Crystal	Space group	Functional	Mean energy of the filled actinium 5f states measured from the Fermi level [eV]	Te 5s orbital occupancy per atom	Mean energy of the filled tellurium 5s states measured from the Fermi level [eV]	Te 5p orbital occupancy per atom	Mean energy of the filled tellurium 5p states measured from the Fermi level [eV]
AcPdScTe3	P21/m	r2SCAN+rVV10	-3.65	1.7	-11.60	4.5	-3.30